Calculated properties

MgPtAgGa in F-43m, (110) surface, 4.5 Å film | HISS (remark: doubtful: it includes the strain energy of another functional's geometry) | E_surf: 0.86 J m⁻²
MgPd₂As in Cmcm, (001) face, slab thickness = 10.8 Å | r²SCAN | work function φ: 3.95 eV
CsPSSe₂ in Immm, (110) face, slab thickness = 11.4 Å | HISS | ionisation energy: 5.87 eV
Ta₄Mo₂C₅ in C2 | HSE | theoretical band gap: 0.00 eV
Mg₂CdZnSe₄ in I4̄2m, (100) face, slab thickness = 8.9 Å | HSE | theoretical band gap: 1.17 eV
Mg₂SiO₄ (magnesium orthosilicate) in Cmc2₁, Ir_Mg defect (4-fold site), 1 of 12 replaced | rev-vdW-DF2 (remark: doubtful: it includes the strain energy of another functional's geometry) | substitution energy: 7.59 eV
ZrVSnSe6 in Cm | N12 | net spin moment: 0.11 μB per atom
CaIrSn in P31m | r²SCAN | density of states within about 0.4 eV of the Fermi energy: 0.456 states/eV per atom
SrNi2Ga2 in Fddd | GGA-PBEsol | lowest q = 0 optical phonon frequency ν_opt (minus sign if imaginary): 50.84 1/cm
Sc₂TiMnSi₂ in P4̄m2 | GGA-PBEsol | average volume per atom: 16.2 Å³/atom
Ta₅Ni₈ in R3̄m, (101̄1) face, slab thickness = 8.1 Å | r2SCAN+rVV10 | work function φ: 4.66 eV
Pb₄SnS₃Se₂ in Cm, (010) face, slab thickness = 8.4 Å | r²SCAN | theoretical minimum direct band gap: 1.533 eV